DFT results

Ba2HfTiO6 (P4mm) by HSE => formation energy -3.34 eV/atom
Ga27Sb26N (P1) by HSE => formation energy -0.22 eV/atom
Ac5Rh2O12 (C2/m) by r²SCAN => formation energy -2.75 eV/atom
MgHf3N4 (magnesium hafnium nitride) (No. 65) by r²SCAN => formation energy -1.79 eV/atom
Mo-Au compound Mo26Au (No. 229), spin polarization neglected by r²SCAN => formation energy 0.06 eV/atom
Sc2CoIr5B2 (scandium cobalt iridium boride) (No. 127), spin polarization neglected by r²SCAN => formation energy -0.66 eV/atom
Sr2MgWO6 (strontium magnesium tungsten oxide) (No. 87) by r2SCAN+rVV10 => formation energy -3.08 eV/atom
LaTiTaO6 (Pna21) by r²SCAN => formation energy -3.49 eV/atom
Hf-Ir-Cu compound HfIrCu (No. 63) by r²SCAN => formation energy -0.56 eV/atom
BaSn2S3 (P21/m) by r2SCAN+rVV10 => formation energy -1.20 eV/atom
Hg3Mg4P16Si8Sn (No. 82) by r2SCANh => formation energy -0.29 eV/atom
ZnIn3AsSe4 (P1) by r2SCAN+rVV10 => formation energy -0.65 eV/atom
Ti3W2MoB4 (titanium tungsten molybdenum boride) (No. 38) by r²SCAN => formation energy -0.69 eV/atom
La3BiTe2 (Cmmm) by r²SCAN => formation energy -1.68 eV/atom
CuAl7Ti8N16 (P-1) by GGA-PBEsol => formation energy -1.41 eV/atom
NaSn2Se3 (sodium tin selenide) (No. 71) by r2SCAN+rVV10 => formation energy -0.70 eV/atom
Sr4Ca11VO16 (I4/mmm) by r2SCAN0 => formation energy -3.07 eV/atom
LaCu5Si3 (Cmcm) by r²SCAN => formation energy -0.35 eV/atom
Zr2Co2In (P4/mbm) by r²SCAN => formation energy -0.35 eV/atom
Mg15PbSn16P32 (magnesium lead tin phosphide) (No. 82) by r2SCANh => formation energy -0.38 eV/atom
CaCTeO5 (Pbca) by r²SCAN => formation energy -1.93 eV/atom
ordered TiGe0.125Si0.875 (No. 2) by r²SCAN => formation energy -0.77 eV/atom
AgCd2GaSe4 (silver cadmium gallium selenide) (No. 8) by r2SCAN+rVV10 => formation energy -0.57 eV/atom
Pb15NbTe24 (lead niobium telluride) (No. 1) by r2SCAN+rVV10 => formation energy -0.29 eV/atom
Mg8Zn3GeTe12 (P1) by r2SCAN+rVV10 => formation energy -0.77 eV/atom
BaLaTe4 (barium lanthanum telluride) (No. 51) by r²SCAN => formation energy -1.47 eV/atom
Y2Fe2Ga2C (yttrium iron gallium carbide) (No. 12) by GGA-PBEsol => formation energy -0.51 eV/atom
Co4Si (cobalt silicide) (No. 2) by r²SCAN => formation energy -0.12 eV/atom
Na2O6TeTi (No. 146) by r2SCAN+rVV10 => formation energy -2.18 eV/atom
Zr13Se24 (zirconium selenide) (No. 148) by r2SCAN+rVV10 => formation energy -1.57 eV/atom
LaO3Sb (No. 11) by r²SCAN => formation energy -2.57 eV/atom
Hf3B4 (hafnium boride) (No. 71) by r2SCAN+rVV10 => formation energy -0.93 eV/atom